Calculated properties

LDA run on CoRu (Cmcm), (001) surface, 11.7 Å film finished: D(E) averaged from about 0.2 eV below to about 0.2 eV above EF = 1.528 states/eV per atom, spin polarisation of the electronic states near the Fermi level = -3.20 %, maximum site-projected spin moment = 1.069 Bohr magnetons
PW91 run on B1 NaF finished: computed band gap Eg = 6.2 eV [measured: band gap = 11.6 eV (NaCl structure)]